First-principles data

Crystal & Symmetry & System & Theory & Remark & Work function [eV] \\
\hline
BaIrRhB2 & I-4m2 & (100) surface, 5.8 Å film & DFT (LDA) & - & 3.66 \\
Pd2PtGe2(100) & Cmc21 & 5.7 Å film & DFT-HSE06 & - & 4.79 \\
TaNbCrRu & - & (110)-oriented film, about 11 Å thick, with V for the outermost Cr & DFT-PBEsol & - & 4.64 \\
Pt3Si & C2/m & (110) surface, 13.6 Å film & HISS & - & 5.56 \\
Mg4Ag5Bi(110) & P4/mmm & 4.8 Å film & HISS & - & 3.84 \\
ScHfNi & - & (001)-oriented film, about 8 Å thick (on the ordered crystal's own axes), with Ti for the outermost Sc & DFT-r2SCAN & doubtful & 3.62 \\
Mg2La8In & C2/m & (001) surface, 15.2 Å film & DFT-r2SCAN & - & 2.98 \\
Ni5AlSe2 & I4/mmm & two-dimensional (2D) nanosheet, 1 layer & DFT (LDA) & - & 4.71 \\
NbCu2(100) & I4/mmm & 6.8 Å film & DFT-r2SCAN & - & 4.29 \\
VGeSb & - & (100)-oriented film, about 7 Å thick (on the ordered crystal's own axes), with Ti for the outermost V & DFT-r2SCAN & - & 4.11 \\
B19 TiPt & Pmma & (110) surface, 8.2 Å film & DFT-r2SCAN & - & 4.30 \\
YbIr & - & (110)-oriented film, about 12 Å thick, with Ag for the outermost Ir & HSE12 & - & 3.28 \\